DFT results

r2SCAN predicts that Mn6Co5Ge in Cmmm has a largest atomic moment of 3.23 μB, a magnetisation of 2.13 T, a size of the spin polarisation at Fermi level of 12 % and a lead of parallel spins over the best other order of 75 meV per magnetic atom.
r2SCAN gives iron arsenide in P63/mmc a largest atomic moment of 2.54 μB, a magnetisation of 0.00 T, a size of the spin polarisation at Fermi level of 0.00 % and a lead of parallel spins over the best other order of -57 meV per magnetic atom. In experiments on FeAs (MnP type, Pnma), the ordered moment is 0.51 μB (for Fe, double helix).
r2SCAN predicts that NbFeB3 in Cmcm has a largest atomic moment of 1.82 μB, a magnetisation of 0.00 T, a size of the spin polarisation at Fermi level of 0.00 % and a lead of parallel spins over the best other order of -53 meV per magnetic atom.
r2SCAN gives LiTi2Ir3 in P4/mmm (remark: the magnetic order is undecided) a largest atomic moment of 0.11 μB, a magnetisation of 0.01 T, a size of the spin polarisation at Fermi level of 13 % and a lead of parallel spins over the best other order of 1 meV per magnetic atom.